Crystal & Space group & System & expt. & Functional & Remark & Result \\
\hline
Nd4Cd15S21 & P31m & gap: own, wavelength: 193, period: 100, width: 30, height: 150 & - & r2SCAN with the gap of VASP's r2SCAN, with independent particles & - & film's refractive index n at 193 nm 2.30; film's extinction coefficient k at 193 nm 1.41 \\
V7CrFe8Sb8 & F-43m & - & - & r²SCAN & - & shear modulus 42 GPa; Young's modulus 106 GPa \\
orthorhombic In3TeS2Cl3 & Cmc21, #36 & - & - & r2SCAN+rVV10 & - & net moment 0.00 μB/atom \\
rhombohedral TaCuO3 & R-3c, #167 & - & - & Meep, on r2SCAN+U with the gap of HSE06 & - & wire-grid extinction ratio at 193 nm 33.9 dB; wire-grid transmittance at 193 nm 24 % \\
tetragonal Ga3Rh & P42/mnm, #136 & - & - & r²SCAN & - & net moment 0.00 μB/atom \\
trigonal Ge4Te5 & P-3m1, #164 & spin-orbit: if heavy & - & Eliashberg theory (on r2SCAN's linear response, with PBEsol's spin-orbit correction) & - & coherence length without defects in r2SCAN, with any correction for spin-orbit coupling 110 nm; spread of the superconducting gap over the Fermi surface in r2SCAN, with any correction for spin-orbit coupling 101 %; product of λ and the phonons' mean square energy in r2SCAN, with any correction for spin-orbit coupling 75 meV² \\
wurtzite ZnO & P63mc & temperature: 300, grain: 20 & thermal conductivity 54 W/(m K) (hexagonal, 300 K, mean over crystal axes) & Boltzmann equation in r2SCAN & - & mean lattice thermal conductivity at 300 K by the Boltzmann equation in r2SCAN 48.04 W/(m K); lattice thermal conductivity in its worst direction at 300 K by the Boltzmann equation in r2SCAN 45.36 W/(m K); ratio of the best direction's lattice thermal conductivity to the worst's at 300 K by the Boltzmann equation in r2SCAN 1.18; mean width of the phonons, as a share of their frequency, at 300 K by the Boltzmann equation in r2SCAN 0.78 %; share of the lattice thermal conductivity that is tunnelling between modes at 300 K by the Boltzmann equation in r2SCAN 0.20 %; mean lattice thermal conductivity in r2SCAN at 300 K in grains of 20 nm 10.9 W/(m K) \\
tetragonal Mo2TaO6 & P42nm, #102 & - & - & Meep, on r2SCAN+U with the gap of HSE06 & - & wire-grid extinction ratio at 365 nm 5.5 dB; wire-grid transmittance at 365 nm 86 % \\
orthorhombic GaSeCl & Pnnm, #58 & - & - & the Wannier-Mott model (on r2SCAN's masses and permittivity) & - & binding energy of the exciton by the Wannier-Mott model 0.134 eV; radius of the exciton by the Wannier-Mott model 11.4 Å \\
rhombohedral GaSi2P & R3m, #160 & - & - & an optimally tuned hybrid (PBE-based, with a spin-orbit correction) & - & calculated excess of the least direct gap over the band gap, by the optimally tuned hybrid 0.47 eV \\
tetragonal AlNiTa4 & I422, #97 & - & - & r2SCAN, intrinsic part, bands filled at 300 K & - & spin Hall conductivity in r2SCAN with the spin along its own flow 154 ħ/e S/cm; spin Hall conductivity in r2SCAN -159 ħ/e S/cm \\
orthorhombic Pt2PdMnO6 & Cccm, #66 & - & - & Boltzmann equation in r2SCAN+U & - & share of the lattice thermal conductivity that is tunnelling between modes at 300 K by the Boltzmann equation in r2SCAN+U 1.81 %; mean width of the phonons, as a share of their frequency, at 300 K by the Boltzmann equation in r2SCAN+U 0.72 % \\
monoclinic Ge2SeS & P21/m, #11 & - & - & r2SCAN+D4 with independent particles and HSE06's gap & - & spread of the onset of absorption between polarisations 0.70 eV; limiting solar efficiency of a film 500 nm thick 23.6 %; electronic permittivity by independent particles 11.10; absorption coefficient at 589 nm 2.60 per μm \\
monoclinic AgCs2(001) & P21/m, #11 & - & - & r²SCAN & - & work function 2.13 eV \\
tetragonal Ti4MgN4 & I4/m, #87 & spin-orbit: if heavy & - & r²SCAN & - & phonon-limited resistivity at 300 K along the best direction in r2SCAN, with any correction for spin-orbit coupling 11.39 μΩ cm; ratio of the highest to the lowest resistivity by direction in r2SCAN, with any correction for spin-orbit coupling 2.90; phonon-limited resistivity at 77 K by Ziman's formula 0.89 μΩ cm; rise of the phonon-limited resistivity with temperature at 300 K in r2SCAN, with any correction for spin-orbit coupling 0.488 % per K; Drude lifetime of the electrons at 300 K in r2SCAN, with any correction for spin-orbit coupling 12.4 fs; plasma energy in r2SCAN, with any correction for spin-orbit coupling 4.43 eV \\
rhombohedral V12GaO6 & R-3, #148 & - & - & GGA-PBEsol & - & volume 10.4 Å³/atom \\
CaAsPO6 & P-6c2 & (10-11) surface & - & r²SCAN & - & surface energy 0.83 J/m2 \\
orthorhombic SnHfO4 & Cmmm, #65 & temperature: 300 & - & r²SCAN & - & lattice thermal conductivity in its best direction at 300 K by the Boltzmann equation in r2SCAN 46.45 W/(m K); mean lattice thermal conductivity with one isotope of each element at 300 K by the Boltzmann equation in r2SCAN 33.49 W/(m K); share of the heat-carrying phonons' scattering that is by four-phonon collisions at 300 K by the Boltzmann equation in r2SCAN 3.8 %; free path beyond which half of the heat is carried at 300 K by the Boltzmann equation in r2SCAN 74.9 nm; lattice thermal conductivity along a at 300 K by the Boltzmann equation in r2SCAN 25.25 W/(m K); lattice thermal conductivity along b at 300 K by the Boltzmann equation in r2SCAN 26.90 W/(m K) \\
tetragonal InO4N & I-4, #82 & - & - & r2SCAN+rVV10 & - & energy of formation -0.90 eV/atom \\
tetragonal BeI2 (beryllium diiodide) & I41/acd, #142 & (111)-oriented surface & - & r2SCAN+rVV10 & perhaps lowered by a distortion & surface energy 0.25 J/m2 \\
trigonal CsFr2H3 & P-3m1, #164 & - & - & r²SCAN & - & density 5.43 g/cm³; energy above competing phases 25 meV/atom \\
rhombohedral RePbO3F3 & R3, #146 & - & - & r2SCAN+rVV10 & - & volume 13.3 Å³/atom \\
rhombohedral LiRb3F4 & R-3c, #167 & - & - & r²SCAN & - & volume 19.4 Å³/atom \\
monoclinic Rb2AsTe2(130) & C2/m, #12 & - & - & r²SCAN & - & surface energy 0.12 J/m2 \\
tetragonal TiSc11O16 & I4/mmm, #139 & - & - & r²SCAN & - & bulk modulus 197 GPa \\
tetragonal GeS2 (germanium disulphide) & P42/nmc, #137 & - & GeS2 (amorphous): refractive index 2.1635 (at 532 nm) & r2SCAN+D4 with independent particles and HSE06's gap, at long wavelengths & - & long-wave birefringence by independent particles 0.023; long-wave refractive index by independent particles 2.39 \\
kyanite (Al2SiO5) & P-1, #2 & temperature: 300 & thermal conductivity 14.1 W/(m K) (kyanite, 298 K, mean over directions, natural) & HSE & - & lattice thermal conductivity in its best direction at 300 K by the Boltzmann equation in HSE06 25.28 W/(m K); mean lattice thermal conductivity with one isotope of each element at 300 K by the Boltzmann equation in HSE06 22.09 W/(m K); share of the heat-carrying phonons' scattering that is by four-phonon collisions at 300 K by the Boltzmann equation in HSE06 2.2 %; free path beyond which half of the heat is carried at 300 K by the Boltzmann equation in HSE06 81.8 nm; lattice thermal conductivity along a at 300 K by the Boltzmann equation in HSE06 20.44 W/(m K); lattice thermal conductivity along b at 300 K by the Boltzmann equation in HSE06 22.85 W/(m K) \\
tetragonal Bi2SnNa3 & P4/mmm, #123 & - & - & r2SCAN+rVV10 & - & shear modulus 17 GPa; Young's modulus 44 GPa \\
trigonal WZr3S8 & P312, #149 & - & - & r2SCAN+rVV10 & - & volume 22.0 Å³/atom \\
trigonal W3Nb2HfMgLi2O18 & P3, #143 & - & - & r²SCAN & - & net moment 0.00 μB/atom \\
monoclinic Co2Ni4KRbO12(001) & C2/m, #12 & without spin polarization & - & r2SCAN+U & may be polar & surface energy 1.06 J/m2 \\
hexagonal Pt2Te3 & P63/mmc, #194 & - & - & LDA & - & density 11.40 g/cm³; energy above competing phases 97 meV/atom; states at Fermi level 0.56 per eV per atom \\